formula  symmetry  theory  remark  formation energy [eV/atom]
monoclinic LaAs<sub>3</sub>O<sub>8</sub>  #8  DFT-PBEsol  -  -1.6
hexagonal tungsten molybdenum sulfide W<sub>3</sub>MoS<sub>8</sub>  #187  PET-OMAD-S (machine-learned potential)  doubtful: it includes the strain energy of another functional's geometry  -0.9
W2Mo2S3Te5  Pm  DFT (LDA)  doubtful: it includes the strain energy of another functional's geometry  -0.5
cubic vanadium platinum silicide VPtSi  #216  SCAN  doubtful: it includes the strain energy of another functional's geometry  -0.7